Crystal; Space group; System; Method; Remark; γ_surf [J m⁻²]
HfAgZn; P-6m2; (11-20) surface, 9.0 Å film; r²SCAN; -; 1.7
Zn2Pd2Ca (100) surface; I4/mmm; 8.2 Å film; PET-OMat-S (machine-learned potential); -; 0.9
CoNi3; R-3m; (11-20) surface, 7.3 Å film; HSE06; doubtful: it includes the strain energy of another functional's geometry; 1.7
In2Au3Sb (010) surface; Cmcm; 7.4 Å film; PBEsol; -; 0.7
CoPSe (cobalt phosphoselenide); Pbca; (001) face, 11.1 Å film; r²SCAN; -; 0.7
AlRbPH (11-20) surface; P63mc; 9.9 Å film; WC; doubtful: it includes the strain energy of another functional's geometry; 0.6
Rh3Ir7 (010) surface; C2/m; 3.8 Å film; r²SCAN; -; 3.0
MgSnN2 (magnesium tin nitride); I-42d; (110) face, 5.1 Å film; HSE06; -; 1.8